Simulation summary

gaseous SiH3CH2SiH2Me, name: 1,3-disilabutane
functional: binary-encounter-Bethe (BEB) theory on G0W0 levels//ωB97X-D3(BJ)
remark: not checked against measurements
total electron ionization cross section at 100 eV: 13.9 Å²
total electron ionization cross section at 200 eV: 10.5 Å²
total electron ionization cross section at 500 eV: 5.90 Å²
total electron ionization cross section at 1000 eV: 3.51 Å²

gaseous GeHF2, name: difluorogermyl radical
functional: binary-encounter-Bethe (BEB) theory on G0W0 levels//ωB97X-D3(BJ)
remark: not checked against measurements
total electron ionization cross section at 100 eV: 5.68 Å²
total electron ionization cross section at 200 eV: 4.92 Å²
total electron ionization cross section at 500 eV: 3.11 Å²
total electron ionization cross section at 1000 eV: 1.94 Å²